Computed values

Task: estimate the r2SCAN+rVV10 result for ZrCl4 adsorbed on bare Cu(111) (coverage 1.14 per nm², intact).
Answer: shortest Zr_ads–Cu_surf bond distance 2.43 angstrom, shortest Cl_ads–Cu_surf bond distance 2.48 angstrom and largest change in Zr–Cl bond distance upon adsorption 0.155 angstrom